Relaxed structures from a DFT study of interstitial H near the interface of GeO2 on Ge(001)

They can include metastable forms and reference structures, such as a clean host or a free molecule. Learned potentials proposed many of the starting structures, and made any amorphous part.

A periodic cell (Ge124H7O63, charge -1), relaxed in r2SCAN:
194
Lattice="11.3532 0 0 0 11.3532 0 0.4811 -0.3806 28.5721" pbc="T T T"
O 1.352 0.887 0.02
O 5.041 4.796 0.133
H 4.442 9.274 0.13
O 5.877 0.434 0.538
O 3.181 2.807 0.847
O 8.606 8.234 0.825
H 11.16 5.442 1.044
Ge 7.24 1.333 1.258
Ge 2.115 7.447 1.334
Ge 9.783 9.492 1.307
Ge 2.005 1.622 1.476
Ge 4.304 4.011 1.531
Ge 10.195 4.367 1.536
Ge 3.923 9.18 1.546
Ge 7.459 7.104 1.627
Ge 0.241 8.412 2.644
Ge 8.635 11.199 2.659
Ge 0.206 2.756 2.757
Ge 5.951 2.753 2.809
Ge 2.994 5.635 2.779
Ge 3.097 11.18 2.759
Ge 5.784 8.345 2.894
Ge 8.75 5.601 3.02
Ge 10.101 1.272 4.101
Ge 4.534 1.26 4.186
Ge 1.582 4.199 4.203
Ge 10.24 7.059 4.249
Ge 1.548 9.877 4.172
Ge 7.228 9.867 4.189
Ge 7.285 4.153 4.307
Ge 4.441 6.901 4.31
Ge 3.057 2.733 5.547
Ge 8.737 2.696 5.614
Ge 2.993 8.42 5.6
Ge 8.72 8.466 5.58
Ge 0.144 11.265 5.607
Ge 5.856 5.532 5.729
Ge 0.224 5.596 5.681
Ge 5.892 11.256 5.684
Ge 1.605 1.343 6.982
Ge 10.132 4.153 7.04
Ge 7.31 7.03 7.019
Ge 4.43 9.827 7.036
Ge 7.319 1.317 7.08
Ge 4.427 4.106 7.087
Ge 1.63 7.007 7.088
Ge 10.1 9.854 7.063
Ge 3.007 -0.082 8.416
Ge 0.217 2.748 8.448
Ge 8.704 5.596 8.43
Ge 8.711 -0.091 8.514
Ge 5.876 2.718 8.487
Ge 3.039 5.571 8.499
Ge 0.175 8.419 8.468
Ge 5.876 8.424 8.452
Ge 4.418 1.309 9.874
Ge 10.165 1.336 9.891
Ge 1.605 4.154 9.915
Ge 7.294 4.191 9.856
Ge 4.48 7 9.892
Ge 10.098 6.997 9.887
Ge 1.616 9.847 9.851
Ge 7.266 9.841 9.914
Ge 0.222 -0.111 11.294
Ge 5.804 -0.103 11.306
Ge 3.038 2.73 11.332
Ge 8.743 2.804 11.253
Ge 5.881 5.571 11.31
Ge 11.52 5.585 11.303
Ge 8.689 8.417 11.33
Ge 3.05 8.451 11.272
Ge 7.251 1.408 12.58
Ge 1.641 1.265 12.749
Ge 4.451 4.179 12.748
Ge 1.608 7.039 12.654
Ge 10.152 9.843 12.718
Ge 10.129 4.175 12.762
Ge 7.259 6.992 12.754
Ge 4.406 9.845 12.788
Ge 8.649 -0.005 13.94
Ge 11.575 2.691 14.114
Ge 5.912 2.754 14.128
Ge 2.98 5.628 14.091
Ge 8.716 5.627 14.179
Ge 0.263 8.426 14.155
Ge 5.801 8.389 14.179
Ge 3.009 -0.117 14.297
Ge 7.336 9.876 15.359
Ge 10.067 1.286 15.452
Ge 1.646 4.132 15.491
Ge 4.581 1.283 15.595
Ge 7.294 4.199 15.584
Ge 10.217 6.994 15.58
Ge 4.261 7.053 15.635
Ge 1.564 9.801 15.797
Ge 9.193 8.959 16.619
Ge 3.406 3.038 16.835
Ge 10.891 10.803 16.807
Ge 6.029 -0.19 16.919
Ge 8.963 2.948 16.87
Ge 11.397 5.296 16.906
Ge 5.649 5.495 16.86
O 10.12 4.168 17.382
Ge 2.941 8.395 17.359
O 4.52 4.268 17.495
H 6.915 0.667 17.826
O 6.367 6.511 18.128
H 0.686 5.675 18.217
O 8.439 8.803 18.221
O 2.714 2.313 18.282
O 10.728 0.183 18.435
O 8.461 2.302 18.442
Ge 4.689 9.771 18.413
O 2.136 7.396 18.668
O 3.914 -0.256 19.284
O 10.67 7.398 19.373
O 1.04 9.681 19.511
O 6.645 4.026 19.574
O 5.577 8.822 19.618
Ge 6.322 7.246 19.725
Ge 9.2 8.317 19.722
Ge 2.534 2.931 19.904
Ge 8.169 3.195 19.916
Ge 0.938 7.965 19.852
O 0.841 3.335 19.954
Ge 11.06 10.732 19.953
O 3.653 4.25 20.21
O 9.52 4.216 20.37
O 7.923 7.389 20.443
O 9.718 9.768 20.57
Ge 5.325 4.479 20.672
O 5.434 6.216 20.839
Ge 3.916 0.301 20.93
O 11.625 0.536 21.083
O 2.861 1.673 21.053
O 7.935 2.066 21.22
Ge 11.03 3.817 21.176
O 5.557 0.737 21.349
O 1.088 7.781 21.577
O 0.468 5.189 21.834
O 3.323 10.399 21.96
Ge 6.447 2.01 22.144
O 5.667 3.586 22.139
O 10.741 2.702 22.49
O 5.432 8.557 22.5
Ge 11.281 1.054 22.714
Ge 11.702 6.657 22.763
O 10.058 7.015 23.195
Ge 4.267 9.647 23.22
O 10.061 -0.002 23.326
O 7.381 6.491 23.379
Ge 5.888 7.245 23.609
O 3.549 2.691 23.749
O 1.296 0.966 23.791
O 6.906 1.628 23.769
H 3.798 3.618 23.848
O 4.388 6.275 23.825
O 1.507 6.518 24.059
O 3.077 8.841 24.198
O 4.97 10.946 24.158
H 8.619 4.724 24.306
Ge 9.015 6.187 24.45
Ge 6.534 0.162 24.641
Ge 3.046 7.136 24.585
O 7.87 10.381 24.57
Ge 2.164 2.203 24.683
Ge 9.51 10.949 24.944
O 1.137 3.574 24.95
O 5.817 8.214 25.108
O 10.566 5.687 25.437
O 10.423 9.578 25.551
O 8.542 7.353 25.76
H 9.537 0.777 25.896
O 2.801 1.451 26.126
Ge 11.45 4.398 26.096
O 6.423 0.653 26.319
O 3.08 6.93 26.329
Ge 6.996 7.891 26.339
O 1.617 10.157 26.488
O 10.494 3.077 26.824
Ge 11.465 9.382 26.931
Ge 2.66 0.041 27.116
O 6.285 6.565 27.253
O 11.797 7.718 27.318
O 1.185 5.016 27.366
O 6.925 9.342 27.361
Ge 1.83 6.645 27.53
O 4.213 10.652 27.457
Ge 5.965 10.816 27.506
O 8.136 4.354 27.628
Ge 9.398 3.252 28.187
Ge 6.947 5.417 28.387
O 10.682 9.988 28.393
O 8.644 1.671 28.495

A periodic cell (Ge124H7O63, charge +1), relaxed in r2SCAN:
194
Lattice="11.3532 0 0 0 11.3532 0 0.4811 -0.3806 28.5721" pbc="T T T"
O 4.748 5.006 0.019
O 5.787 0.57 0.654
O 8.646 8.453 0.679
O 3.145 2.832 0.783
H 11.248 5.341 0.983
Ge 2.007 7.425 1.295
Ge 9.877 9.619 1.297
Ge 7.241 1.337 1.365
Ge 1.95 1.653 1.396
Ge 7.456 7.343 1.371
Ge 3.805 9.184 1.431
Ge 4.24 4.056 1.459
Ge 10.273 4.322 1.552
Ge 2.935 5.636 2.747
Ge 0.199 8.426 2.654
Ge 3.031 11.195 2.659
Ge 8.641 11.21 2.698
Ge 0.219 2.725 2.799
Ge 5.919 2.836 2.759
Ge 8.673 5.643 2.781
Ge 5.708 8.4 2.754
Ge 4.481 1.29 4.094
Ge 10.083 1.284 4.125
Ge 7.191 9.847 4.143
Ge 1.53 9.904 4.137
Ge 1.563 4.204 4.207
Ge 7.258 4.24 4.215
Ge 4.42 6.929 4.222
Ge 10.129 7.061 4.157
Ge 3.033 2.732 5.528
Ge 2.978 8.441 5.543
Ge 8.697 2.754 5.554
Ge 0.141 5.606 5.614
Ge 8.661 8.454 5.552
Ge 0.122 11.262 5.6
Ge 5.841 11.275 5.603
Ge 5.823 5.57 5.67
Ge 1.578 1.344 6.966
Ge 7.278 1.338 7.003
Ge 4.409 4.119 7.039
Ge 10.091 4.163 7.013
Ge 1.583 7.019 7.008
Ge 7.267 7.033 7.003
Ge 4.404 9.841 6.991
Ge 10.063 9.846 7.026
Ge 2.982 -0.085 8.389
Ge 0.176 2.748 8.419
Ge 5.848 2.721 8.443
Ge 2.99 5.577 8.435
Ge 8.664 5.593 8.407
Ge 0.145 8.415 8.427
Ge 5.837 8.433 8.423
Ge 8.668 -0.079 8.454
Ge 4.396 1.308 9.836
Ge 7.262 4.18 9.831
Ge 1.586 9.838 9.819
Ge 10.119 1.329 9.859
Ge 1.576 4.153 9.872
Ge 4.434 6.998 9.851
Ge 10.076 6.987 9.851
Ge 7.238 9.847 9.873
Ge 8.7 2.79 11.238
Ge 0.19 -0.12 11.258
Ge 5.774 -0.109 11.274
Ge 3.013 2.727 11.289
Ge 5.834 5.555 11.274
Ge 11.492 5.571 11.273
Ge 3.013 8.439 11.251
Ge 8.663 8.408 11.282
Ge 7.201 1.394 12.572
Ge 1.587 7.006 12.635
Ge 1.621 1.26 12.705
Ge 4.419 4.156 12.732
Ge 10.102 4.16 12.736
Ge 7.229 6.977 12.704
Ge 10.128 9.817 12.676
Ge 4.381 9.836 12.762
Ge 8.623 -0.034 13.889
Ge 5.847 2.719 14.143
Ge 11.567 2.681 14.082
Ge 2.96 5.598 14.09
Ge 8.669 5.603 14.146
Ge 5.781 8.366 14.142
Ge 11.584 8.387 14.121
Ge 2.987 -0.115 14.268
Ge 7.313 9.857 15.316
Ge 10.064 1.242 15.378
Ge 1.626 4.106 15.502
Ge 7.259 4.16 15.563
Ge 4.275 7.013 15.62
Ge 10.176 6.96 15.55
Ge 4.516 1.26 15.66
Ge 1.562 9.772 15.731
Ge 9.165 8.934 16.575
Ge 10.888 10.755 16.731
Ge 8.949 2.88 16.79
Ge 3.331 3.024 16.946
Ge 11.347 5.262 16.886
Ge 5.634 5.441 16.885
Ge 6.026 11.119 16.911
O 10.098 4.091 17.338
Ge 2.972 8.402 17.293
O 4.485 4.248 17.552
H 6.92 0.622 17.807
H 0.588 5.649 18.22
O 6.398 6.409 18.176
O 8.411 8.798 18.19
O 8.462 2.146 18.34
O 10.808 0.138 18.363
O 2.542 2.431 18.424
Ge 4.74 9.694 18.426
O 2.114 7.436 18.595
O 4 11.025 19.336
O 10.703 7.484 19.361
O 6.745 3.885 19.595
Ge 6.382 7.174 19.749
Ge 9.208 8.37 19.682
O 5.541 8.707 19.682
O 1.123 9.741 19.745
Ge 8.251 2.996 19.84
Ge 0.981 8 19.815
Ge 11.068 10.775 19.925
Ge 2.621 2.897 20.104
O 9.64 3.978 20.206
O 3.857 4.1 20.353
O 1.138 3.709 20.518
O 7.984 7.413 20.46
O 9.713 9.822 20.533
Ge 5.515 4.389 20.754
O 5.63 6.121 20.948
Ge 3.993 0.165 20.993
O 11.455 0.726 20.986
O 2.859 1.48 21.103
O 8.037 1.876 21.171
Ge 10.964 3.864 21.333
O 5.599 0.635 21.499
O 1.286 7.557 21.486
O 3.561 10.167 22.018
O 10.892 5.401 22.124
Ge 6.593 1.901 22.157
O 5.906 3.514 22.23
O 10.674 2.737 22.634
Ge 11.188 1.073 22.673
Ge 0.453 6.706 22.773
O 5.818 8.458 22.971
O 9.994 -0.027 23.266
Ge 4.436 9.492 23.356
O 3.292 2.893 23.519
O 10.498 7.561 23.634
O 1.23 0.952 23.732
O 7.005 1.523 23.803
O 7.738 6.418 23.823
H 3.805 3.621 23.89
O 1.713 6.209 23.893
O 4.674 6.083 24.017
Ge 6.136 7.101 24.039
O 3.257 8.575 24.26
O 5.017 10.784 24.389
Ge 2.072 2.233 24.571
Ge 9.3 6.75 24.634
Ge 3.175 6.864 24.606
Ge 6.576 0.12 24.733
O 7.902 10.322 24.73
Ge 9.519 -0.3 24.932
O 0.962 3.518 24.965
O 9.995 5.235 25.146
O 10.505 9.775 25.57
O 6.02 7.672 25.721
H 9.5 0.954 25.779
O 2.901 1.541 25.95
Ge 11.191 4.301 26.015
O 8.861 7.628 26.116
H 6.493 4.886 26.181
O 3.08 6.543 26.325
O 6.482 0.729 26.38
O 1.767 10.24 26.397
O 10.198 3.047 26.756
Ge 7.319 8.007 26.82
O 0.532 7.765 26.873
Ge 11.616 9.486 26.861
Ge 2.7 0.202 27.038
O 0.755 5.117 27.264
Ge 1.718 6.598 27.462
O 4.225 10.819 27.499
O 6.99 9.514 27.599
Ge 5.959 10.977 27.619
Ge 6.662 4.949 27.677
O 7.122 6.7 28.149
Ge 9.433 3.069 28.335
O 1.771 0.727 28.426
O 8.004 4.141 28.4
O 10.973 10.019 28.403
O 8.72 1.474 28.55
H 4.758 8.884 28.564

A periodic cell (Ge124H7O63, charge -1), relaxed in r2SCAN:
194
Lattice="11.3532 0 0 0 11.3532 0 0.4811 -0.3806 28.5721" pbc="T T T"
O 10.811 10.408 0.044
H 4.057 9.416 0.092
O 4.799 5.036 0.185
O 5.775 0.422 0.569
O 8.849 8.468 0.753
O 3.156 2.834 0.878
H 11.123 5.316 0.928
Ge 7.481 7.289 0.957
Ge 7.152 1.295 1.32
Ge 1.99 7.466 1.348
Ge 1.943 1.654 1.431
Ge 9.96 9.649 1.417
Ge 4.236 4.074 1.558
Ge 10.128 4.37 1.6
Ge 3.826 9.185 1.569
Ge 5.83 8.29 2.682
Ge 3.001 11.196 2.741
Ge 8.609 11.235 2.712
Ge 0.157 2.761 2.77
Ge 5.9 2.805 2.805
Ge 2.916 5.669 2.802
Ge 8.553 5.785 2.771
Ge 0.207 8.425 2.78
Ge 10.05 1.314 4.136
Ge 7.137 9.835 4.132
Ge 4.457 1.293 4.154
Ge 1.519 4.215 4.213
Ge 7.281 4.255 4.217
Ge 4.432 6.995 4.23
Ge 10.094 7.028 4.205
Ge 1.525 9.907 4.232
Ge 11.431 -0.073 5.631
Ge 2.998 2.753 5.55
Ge 8.675 2.769 5.587
Ge 2.983 8.447 5.603
Ge 8.638 8.475 5.558
Ge 5.842 11.275 5.633
Ge 0.126 5.612 5.656
Ge 5.799 5.567 5.66
Ge 1.55 1.357 6.991
Ge 7.259 1.351 7.036
Ge 10.075 4.17 7.049
Ge 1.569 7.026 7.049
Ge 7.243 7.038 7.004
Ge 4.402 9.856 7.034
Ge 4.386 4.142 7.056
Ge 10.024 9.856 7.054
Ge 2.964 -0.07 8.414
Ge 8.642 5.611 8.427
Ge 8.644 -0.068 8.489
Ge 5.824 2.741 8.463
Ge 0.157 2.758 8.455
Ge 2.978 5.588 8.471
Ge 5.828 8.435 8.452
Ge 11.474 8.429 8.45
Ge 1.566 9.851 9.842
Ge 4.377 1.326 9.862
Ge 10.099 1.339 9.891
Ge 1.561 4.164 9.904
Ge 7.239 4.197 9.853
Ge 4.42 7.007 9.884
Ge 10.054 7.003 9.877
Ge 7.221 9.853 9.906
Ge 5.757 -0.095 11.3
Ge 11.525 -0.109 11.288
Ge 2.994 2.738 11.322
Ge 8.681 2.809 11.263
Ge 5.821 5.571 11.309
Ge 11.475 5.586 11.298
Ge 8.644 8.417 11.316
Ge 2.995 8.453 11.275
Ge 7.187 1.411 12.599
Ge 1.6 1.27 12.737
Ge 1.569 7.024 12.662
Ge 7.217 6.986 12.745
Ge 10.109 9.828 12.705
Ge 4.401 4.169 12.758
Ge 10.084 4.177 12.764
Ge 4.365 9.848 12.784
Ge 8.611 -0.016 13.918
Ge 11.545 2.698 14.111
Ge 2.947 5.616 14.115
Ge 5.832 2.738 14.17
Ge 8.661 5.617 14.188
Ge 5.77 8.385 14.17
Ge 11.559 8.397 14.152
Ge 2.969 -0.111 14.29
Ge 7.304 9.874 15.346
Ge 10.046 1.259 15.415
Ge 1.605 4.129 15.524
Ge 7.244 4.178 15.599
Ge 4.266 7.03 15.645
Ge 10.16 6.978 15.604
Ge 4.5 1.267 15.669
Ge 1.54 9.777 15.751
Ge 9.16 8.971 16.616
Ge 8.916 2.882 16.834
Ge 10.892 10.786 16.769
Ge 3.323 3.038 16.937
Ge 11.325 5.264 16.93
Ge 5.631 5.473 16.922
Ge 5.995 11.126 16.93
Ge 2.924 8.379 17.304
O 10.065 4.099 17.368
O 4.496 4.241 17.542
H 6.865 0.619 17.859
O 6.372 6.417 18.25
O 8.403 8.872 18.235
H 0.558 5.599 18.28
O 10.856 0.17 18.407
O 8.447 2.156 18.397
O 2.538 2.467 18.43
Ge 4.667 9.71 18.416
O 2.087 7.352 18.576
O 3.928 11.079 19.282
O 10.651 7.468 19.369
O 1.146 9.651 19.633
O 6.745 3.899 19.652
Ge 9.207 8.428 19.718
O 5.473 8.735 19.677
Ge 6.356 7.229 19.806
Ge 0.956 7.923 19.803
Ge 8.255 3.018 19.897
Ge 11.177 10.76 19.938
Ge 2.657 3.002 20.083
O 9.658 3.982 20.253
O 3.831 4.284 20.271
O 1.14 3.724 20.524
O 7.956 7.514 20.503
O 9.79 9.859 20.563
Ge 5.486 4.42 20.771
Ge 4.016 0.217 20.941
O 0.426 0.629 20.995
O 5.691 6.136 21.023
O 3.105 1.69 21.145
O 8.044 1.942 21.26
O 5.681 0.578 21.363
Ge 10.983 3.831 21.385
O 1.241 7.51 21.478
O 3.465 10.25 21.934
Ge 6.55 1.865 22.162
O 5.712 3.42 22.205
O 10.914 5.341 22.215
O 10.713 2.583 22.57
O 5.685 8.453 22.588
Ge 11.536 1.042 22.681
Ge 0.446 6.695 22.829
Ge 4.396 9.495 23.205
O 10.591 -0.226 23.377
O 1.68 1.169 23.56
H 4.145 3.309 23.593
O 7.736 6.467 23.672
O 10.486 7.556 23.662
O 6.851 1.551 23.837
Ge 6.162 7.251 23.802
O 3.284 3.609 23.913
O 1.731 6.232 23.916
O 4.745 6.195 23.994
O 3.233 8.601 24.148
O 5.05 10.818 24.146
O 8.084 10.416 24.269
Ge 6.64 -0.017 24.614
Ge 2.22 2.445 24.641
Ge 9.244 6.722 24.623
Ge 3.222 6.895 24.587
Ge 9.617 -0.238 24.842
O 0.805 3.386 24.978
O 9.973 5.193 25.072
O 6.199 8.343 25.186
H 9.476 1.139 25.456
O 3.053 1.65 25.963
Ge 11.152 4.322 26.035
O 10.222 9.921 25.955
O 8.755 7.532 26.106
O 1.594 10.519 26.247
O 6.67 0.339 26.324
H 5.994 3.593 26.337
O 3.113 6.655 26.318
Ge 7.074 7.766 26.603
O 6.295 6.208 26.748
O 10.245 3.059 26.845
O 0.612 7.913 26.787
Ge 11.611 9.615 26.947
Ge 2.737 0.262 26.981
O 0.771 5.219 27.18
O 4.217 10.727 27.291
Ge 6.397 4.585 27.405
Ge 1.725 6.702 27.438
Ge 5.953 10.701 27.571
O 6.755 9.116 27.689
O 8.006 4.324 28.056
Ge 9.303 3.155 28.332
O 1.872 0.757 28.41
O 8.544 1.565 28.508

A periodic cell (Ge124H7O63, charge +1), relaxed in r2SCAN:
194
Lattice="11.3532 0 0 0 11.3532 0 0.4811 -0.3806 28.5721" pbc="T T T"
O 5.192 4.675 0.068
H 4.321 9.32 0.051
O 5.768 0.574 0.573
O 3.186 2.832 0.792
O 8.605 8.23 0.767
H 11.129 5.426 0.99
Ge 7.184 1.377 1.314
Ge 2.053 7.464 1.312
Ge 9.779 9.48 1.311
Ge 1.994 1.664 1.438
Ge 4.333 4.009 1.485
Ge 3.878 9.198 1.491
Ge 10.202 4.366 1.582
Ge 7.479 7.125 1.65
Ge 8.616 11.204 2.63
Ge 2.991 5.634 2.712
Ge 0.199 8.405 2.668
Ge 3.059 11.192 2.716
Ge 0.213 2.747 2.774
Ge 5.751 8.366 2.845
Ge 5.912 2.775 2.862
Ge 8.74 5.606 3.044
Ge 10.081 1.265 4.089
Ge 4.49 1.249 4.184
Ge 1.591 4.21 4.185
Ge 1.532 9.885 4.156
Ge 7.206 9.869 4.162
Ge 7.265 4.165 4.328
Ge 4.416 6.912 4.266
Ge 10.23 7.051 4.277
Ge 3.032 2.729 5.547
Ge 8.722 2.69 5.606
Ge 2.975 8.422 5.576
Ge 8.688 8.466 5.572
Ge 0.118 11.257 5.596
Ge 5.821 5.55 5.716
Ge 0.226 5.584 5.681
Ge 5.868 11.247 5.666
Ge 1.575 1.335 6.974
Ge 10.121 4.139 7.03
Ge 7.281 7.031 7.013
Ge 4.412 9.816 7.021
Ge 7.297 1.309 7.062
Ge 4.406 4.107 7.075
Ge 1.621 7.008 7.076
Ge 10.076 9.849 7.052
Ge 2.986 -0.092 8.396
Ge 0.188 2.731 8.447
Ge 8.683 5.583 8.407
Ge 5.849 8.416 8.449
Ge 8.686 -0.099 8.501
Ge 5.857 2.712 8.466
Ge 3.017 5.566 8.49
Ge 0.155 8.411 8.45
Ge 4.4 1.298 9.849
Ge 7.274 4.179 9.838
Ge 1.596 9.837 9.833
Ge 10.131 1.321 9.89
Ge 1.584 4.14 9.898
Ge 4.457 6.987 9.888
Ge 10.081 6.979 9.862
Ge 7.245 9.832 9.9
Ge 0.203 -0.127 11.278
Ge 5.779 -0.115 11.288
Ge 3.024 2.716 11.305
Ge 8.705 2.79 11.25
Ge 5.857 5.548 11.298
Ge 11.496 5.564 11.283
Ge 3.023 8.439 11.261
Ge 8.668 8.392 11.298
Ge 7.2 1.399 12.58
Ge 1.591 7.007 12.634
Ge 1.631 1.254 12.72
Ge 4.428 4.151 12.739
Ge 10.104 4.16 12.745
Ge 7.241 6.971 12.727
Ge 10.132 9.81 12.681
Ge 4.386 9.835 12.773
Ge 8.627 -0.033 13.883
Ge 11.571 2.681 14.08
Ge 2.968 5.602 14.081
Ge 5.785 8.366 14.148
Ge 11.583 8.38 14.121
Ge 5.848 2.722 14.158
Ge 8.679 5.601 14.163
Ge 2.995 -0.117 14.28
Ge 7.315 9.863 15.309
Ge 10.066 1.244 15.37
Ge 1.626 4.118 15.483
Ge 7.26 4.169 15.575
Ge 4.277 7.013 15.618
Ge 10.183 6.959 15.564
Ge 4.515 1.264 15.672
Ge 1.556 9.765 15.719
Ge 9.165 8.94 16.564
Ge 10.892 10.756 16.714
Ge 8.953 2.882 16.779
Ge 3.32 3.044 16.928
Ge 11.356 5.257 16.89
Ge 5.634 5.454 16.896
Ge 6.029 11.122 16.906
O 10.106 4.085 17.337
Ge 2.948 8.385 17.274
O 4.486 4.25 17.541
H 6.912 0.606 17.829
H 0.599 5.611 18.233
O 6.361 6.426 18.208
O 8.396 8.816 18.176
O 10.834 0.138 18.348
O 8.472 2.155 18.333
O 2.466 2.529 18.403
Ge 4.694 9.715 18.383
O 2.097 7.399 18.572
O 3.936 11.085 19.233
O 10.661 7.459 19.352
O 6.73 3.902 19.563
Ge 9.188 8.39 19.666
O 5.484 8.743 19.658
O 1.118 9.689 19.718
Ge 8.24 3.02 19.818
Ge 6.345 7.226 19.764
Ge 0.952 7.953 19.783
Ge 11.092 10.758 19.898
Ge 2.597 2.997 20.076
O 9.618 4.017 20.215
O 3.836 4.203 20.312
O 7.949 7.478 20.47
O 9.724 9.832 20.515
O 1.126 3.796 20.569
Ge 5.505 4.413 20.726
Ge 3.953 0.236 20.888
O 11.532 0.695 20.956
O 5.666 6.136 20.982
O 2.873 1.586 21.066
O 8.031 1.895 21.14
O 5.586 0.665 21.349
Ge 10.928 3.848 21.351
O 1.234 7.475 21.455
O 3.457 10.252 21.89
Ge 6.565 1.897 22.093
O 5.874 3.509 22.184
O 10.839 5.314 22.284
Ge 11.232 1.03 22.636
O 10.627 2.663 22.594
O 5.663 8.445 22.553
Ge 0.451 6.652 22.78
O 10.092 -0.118 23.233
Ge 4.388 9.522 23.16
O 3.385 2.867 23.571
O 1.284 0.964 23.683
O 6.991 1.509 23.727
O 7.689 6.445 23.663
Ge 6.076 7.19 23.719
O 10.506 7.484 23.704
O 4.66 6.133 23.924
O 1.707 6.224 23.919
H 3.931 3.545 23.989
O 3.2 8.621 24.075
O 4.998 10.825 24.159
Ge 3.192 6.941 24.544
Ge 6.549 0.091 24.632
Ge 2.1 2.232 24.551
Ge 9.166 6.822 24.579
O 7.903 10.329 24.605
O 0.949 3.559 24.807
Ge 9.512 -0.323 24.876
O 5.986 8.22 25.15
O 9.835 5.232 25.41
O 10.415 9.724 25.584
H 9.503 0.949 25.697
O 2.754 1.6 26.037
O 8.672 7.637 26.037
Ge 11.362 4.23 26.069
H 9.149 4.987 26.106
O 6.422 0.68 26.277
O 3.134 6.716 26.278
O 1.651 10.276 26.406
Ge 7.013 8.022 26.529
O 10.44 2.972 26.84
O 0.511 7.742 26.869
Ge 11.533 9.456 26.874
Ge 2.627 0.198 27.067
O 0.93 5.127 27.217
O 6.371 6.577 27.261
Ge 1.802 6.683 27.446
O 4.167 10.798 27.424
O 8.304 4.486 27.536
O 6.853 9.46 27.494
Ge 5.905 10.963 27.546
Ge 9.387 3.234 28.26
Ge 7.017 5.413 28.411
O 10.85 9.918 28.417
O 1.77 0.676 28.509
O 8.494 1.738 28.484
